First-principles data

La4AlS3 (Pm-3m) by r²SCAN -> magnetic moment 0.0 μB per atom
Cs3Li2ScF8 (P-3m1) by r²SCAN -> magnetic moment 0.0 μB per atom
LaAg8Ga4 (I4/mcm) by GGA-PBEsol -> magnetic moment 0.0 μB per atom
Mg2ZnP2 (P3m1) by r²SCAN -> magnetic moment 0.0 μB per atom
Au2InSb (Pm) by r²SCAN -> magnetic moment 0.0 μB per atom
CsPrZnSeS2 (Cmcm) by r2SCAN+rVV10 (remark: 4f moments left out) -> magnetic moment 0.0 μB per atom
Y2GaSi2 (Immm) by r²SCAN -> magnetic moment 0.0 μB per atom
CaGeSeO6 (P-6c2) by r²SCAN -> magnetic moment 0.0 μB per atom
HgGaAlSiAs4 (I-4) by r2SCAN+rVV10 -> magnetic moment 0.0 μB per atom
Ga2AlO4 (Imma) by r²SCAN -> magnetic moment 0.0 μB per atom
Cu3TaTe4 (copper tantalum telluride) (P-42m) by r2SCANh -> magnetic moment 0.0 μB per atom
Ni2CrWO8 (P1) by r²SCAN -> magnetic moment 0.0 μB per atom